Formula; Functional; Remark; Formation energy relative to CH₄(g), NH₃(g) and H₂(g) [eV]
CH₃CNHCH adsorbate on Ru(101̄5); RPBE//rev-vdW-DF2; "the same calculation in rev-vdW-DF2 missed its lab check; some starts fell apart, so it may be short-lived"; 3.89